Computed values

## triclinic VCsSe2 (#2)
r2SCAN+rVV10 results
average volume per atom: 33.0 A^3/atom

## monoclinic Co2Cs8S5Br3 (#8)
r2SCAN results
average volume per atom: 39.1 A^3/atom

## orthorhombic TaSc2MnN4 (#63)
r2SCAN results
average volume per atom: 10.5 A^3/atom

## orthorhombic Co2VCa2Ge5 (#72)
r2SCAN results
average volume per atom: 16.9 A^3/atom

## rhombohedral WLiCl6 (#146)
r2SCAN results
average volume per atom: 24.9 A^3/atom

## monoclinic Zr3Sc2Si4 (#14)
r2SCAN results
average volume per atom: 18.5 A^3/atom

## orthorhombic ReMg2LiN4 (#31)
PBE results
average volume per atom: 12.9 A^3/atom

## tetragonal BiNa6As (#129)
r2SCAN+rVV10 results
average volume per atom: 24.5 A^3/atom